Computed values

At the r²SCAN+rVV10 level, BaSrTi$_2$O$_6$(100) [I4mm] [perovskite (110)] with a GaAs(110) [F$\bar{4}$3m] overlayer shows a work of separation (WoS) of 0.60 J/m^2, a minimum distance across the interface d$_{min}$ of 1.96 Å and a dipole-induced potential shift at the interface of 1.15 eV. According to DFT (r2SCAN), largely disordered Mg on amorphous ZrO2 with 2 O/nm² between them (remark: a learned potential made the glass; this method failed its lab check) has an effective gate work function φ$_m$,eff of 3.367 eV. At the DFT (r2SCAN) level, the amorphous Al$_2$O$_3$–crystalline NbC interface, with 7 interfacial O atoms per nm² (remark: a learned potential made the glass) shows a work function of the separated electrode of 5.182 eV. According to r²SCAN+rVV10, SiO$_2$(101) [I$\bar{4}$2d] with a Ta$_2$B(101) [I4/mcm] overlayer (remark: this method failed a lab check: work of separation) has a work of separation (WoS) of 1.98 J/m^2. According to HSE06+SOC, the GaSb/ZnTe heterojunction, strained to InP$_{0.5625}$Sb$_{0.4375}$ (110) has a VBO (first layer − the second layer) of 0.774 eV, a calculated band gap of the first layer of 0.438 eV and a calculated band gap of the second layer of 1.841 eV. Measurements on the interface of GaSb with ZnTe find a valence band offset of 0.34 eV (in size, crystalline ZnTe on GaSb(110), photoemission). According to r²SCAN with HSE06 band edges, a Rh/Si(111) stack has an n-SBH of 0.59 eV and a p-SBH of 0.53 eV. In experiments on Rh on Si, the Schottky barrier for electrons is 0.72 eV (300 K, n-type; average where reported values spread). According to DFT (r2SCAN), the amorphous ZrO$_2$–crystalline HfTi interface, with 4.5 interfacial O atoms per nm² (remark: a learned potential made the glass; this method failed its lab check) has an effective gate work function φ$_m$,eff of 3.638 eV. According to r²SCAN+rVV10, YNiSb(110) [F$\bar{4}$3m] with a CoSi$_2$(110) [Fm$\bar{3}$m] overlayer has a minimum distance across the interface d$_{min}$ of 2.18 Å and a dipole-induced potential shift at the interface of 1.58 eV. According to r²SCAN with HSE06 band edges, a LuSi/ZnO(10$\bar{1}$0) stack (remark: this method failed its lab check) has an n-SBH of -0.42 eV and a p-SBH of 2.92 eV. At the r²SCAN with HSE06 band edges level, a NbPd$_3$/Ge(001) stack (remark: this method failed its lab check) shows an n-SBH of 0.61 eV and a p-SBH of 0.05 eV. According to r²SCAN+rVV10 with HSE06 band edges, HfO$_2$(001) [P4$_2$/nmc] deposited on Ba$_3$SiO$_5$(001) [I4/mcm] has a VBO (film − the substrate) of -2.45 eV and a CBO (film − the substrate) of -1.08 eV. At the hybrid DFT (HSE06) level, cadmium fluoride (No. 225) shows an electronic band gap calculated with SOC of 5.22 eV. In experiments on it, the band gap is 8.0 eV (approximate). According to r²SCAN+rVV10, BP(110) [F$\bar{4}$3m] deposited on GaN(110) [F$\bar{4}$3m] (remark: this method missed its lab check) has a CBO (film − the substrate) of 1.09 eV. At the r²SCAN+rVV10 level, CaS(100) [Fm$\bar{3}$m] with a Ga$_2$AsP(100) [P$\bar{4}$m2] [zincblende (110)] overlayer shows a work of separation (WoS) of 0.36 J/m^2, a minimum distance across the interface d$_{min}$ of 2.49 Å and a dipole-induced potential shift at the interface of 1.16 eV. According to r²SCAN+rVV10 with HSE06 band edges, 1L arsenene contacted by HfN(100) (remark: the sheet didn't stay whole; this method failed a lab check: a barrier's change between two contacts, against spectra) has an n-SBH of 0.45 eV and a p-SBH of 1.655 eV. According to r²SCAN+rVV10, BaAgP(10$\bar{1}$2) [P6$_3$/mmc] with a LaGa$_2$(10$\bar{1}$1) [P6/mmm] overlayer has a minimum distance across the interface d$_{min}$ of 2.47 Å and a dipole-induced potential shift at the interface of 0.97 eV.